First-principles data

Formula; Space group; Theory; Lowest polar vibration [cm⁻¹]
Mo2MgO5; Cmcm, orthorhombic; derived from displacements and Berry phases for the dielectric response (r2SCAN+U); 83